| Formula | Symmetry | lab value | Method | Bulk modulus [GPa] |
|---|---|---|---|---|
| Ni-Au-Ag-In compound Ni₂AuAgIn₂ | Amm2, no. 38 | - | MACE-MPA-0 (machine-learned potential) | 84 |
| In6O3N2 | C2/m | - | DFT (PBEsol) | 96 |
| RbAlSbH | P6₃mc, no. 186 | - | PET-OMAD-S (machine-learned potential) | 27 |
| Xe | P6₃/mmc, no. 194 | bulk modulus 4.3 GPa (hcp, high-pressure phase) | SevenNet-l3i5+D3(BJ) (machine-learned potential) | 7 |
| CaF2-type NiSi₂ | - | - | r2SCAN meta-GGA | 162 |
| Ni5Mn2Sb | I4/mmm | - | DFT (PBEsol) | 187 |
| strontium ruthenium sulfide (SrRu₂S₆) | P-31m, no. 162 | - | DFT (PBEsol) | 100 |
| strontium indium tin oxide (SrIn₂SnO₆) | R-3, no. 148 | - | SevenNet-l3i5 (machine-learned potential) | 81 |
| cesium scandium bromide (Cs₂ScBr₅) | P4/mmm, no. 123 | - | HSE06 hybrid DFT | 9 |
| Ca2AlNbO6 | Fm-3m | - | r2SCAN meta-GGA | 192 |
| C₈H₁₂O₄ | P-1, no. 2 | - | PET-OMAD-S+D3(BJ) (machine-learned potential) | 17 |
| calcium iodide (CaI₂) | Pnma, no. 62 | - | r2SCAN meta-GGA | 13 |